According to r²SCAN, AuAgIn2Sn6 in C2 (remark: doubtful: it includes the strain energy of another functional's geometry) has a heat of formation of 0.0 eV atom⁻¹. According to PBEsol, titanium niobium vanadium nitride (Ti2NbVN4) in R3m has a heat of formation of -1.6 eV atom⁻¹. According to PBEsol, GaAlSe3 in R-3c has a heat of formation of -0.5 eV atom⁻¹. At the vdW-DF-cx level, lead titanium tin oxide (Pb2TiSnO6) in Pmm2 (remark: doubtful: it includes the strain energy of another functional's geometry) shows a heat of formation of -2.0 eV atom⁻¹. According to r2SCAN+D3(BJ), InGaSe2 in P-6m2 (remark: doubtful: it includes the strain energy of another functional's geometry) has a heat of formation of -0.7 eV atom⁻¹. According to MACE-MPA-0 (machine-learned potential), rubidium sodium lead chloride (RbNaPb2Cl6) in P4/mmm has a heat of formation of -1.5 eV atom⁻¹. At the PBEsol level, Pb3C2Ge in Cm shows a heat of formation of 1.2 eV atom⁻¹. At the PET-OMat-S (machine-learned potential) level, Fe3PtNi intermetallic in P4mm shows a heat of formation of -0.1 eV atom⁻¹. According to PBEsol, N2 O1 Zr2 in I4/mmm has a heat of formation of -2.2 eV atom⁻¹. At the MACE-MPA-0 (machine-learned potential) level, MnP-type cobalt monophosphide shows a heat of formation of -0.6 eV atom⁻¹. In experiments on it, the formation enthalpy is -35 kcal/mol, or -0.759 eV/atom (298 K). At the PBEsol level, In2Ga2SSe3 in P3m1 (remark: doubtful: it includes the strain energy of another functional's geometry) shows a heat of formation of -0.5 eV atom⁻¹. At the LDA level, tungsten molybdenum selenide (WMoSe4) in P-6m2 (remark: doubtful: it includes the strain energy of another functional's geometry) shows a heat of formation of -0.7 eV atom⁻¹. According to PET-OMAD-S (machine-learned potential), AlAg intermetallic in R-3m has a heat of formation of -0.1 eV atom⁻¹. According to LDA, magnesium manganese selenide (MgMn2Se4) in Fd-3m (FM spin arrangement) has a heat of formation of -0.5 eV atom⁻¹. At the SevenNet-l3i5 (machine-learned potential) level, indium gallium antimonide (InGa2Sb3) in Cmc2_1 shows a heat of formation of -0.1 eV atom⁻¹. According to PBE, MoB2 in P63/mmc has a heat of formation of -0.4 eV atom⁻¹. As measured, MoB2 (hexagonal, P6/mmm) has a formation enthalpy of -96.2 kJ/mol (298 K). According to r²SCAN, MoCr2Pb6 in C222 (remark: not the ground state; doubtful: it includes the strain energy of another functional's geometry) has a heat of formation of 0.5 eV atom⁻¹. According to optB88-vdW, Cd6SSe2Te3 in P3m1 has a heat of formation of -0.6 eV atom⁻¹. At the LAK level, Ba1 Hf1 O6 Pb1 Sr1 in F-43m shows a heat of formation of -2.8 eV atom⁻¹. According to PBE, Sn2SSe3 in C2 (remark: doubtful: it includes the strain energy of another functional's geometry) has a heat of formation of -0.3 eV atom⁻¹. At the PBE level, As1 Nb4 P2 Sb1 in Pc (remark: doubtful: it includes the strain energy of another functional's geometry) shows a heat of formation of -0.7 eV atom⁻¹. At the LDA level, Ga2 S1 Se1 in P-6m2 (remark: doubtful: it includes the strain energy of another functional's geometry) shows a heat of formation of -0.6 eV atom⁻¹. At the SevenNet-0 (machine-learned potential) level, Ba2CdB6O12 in R-3 shows a heat of formation of -2.6 eV atom⁻¹. At the LDA level, AgSn3 intermetallic in P-6m2 shows a heat of formation of 0.1 eV atom⁻¹.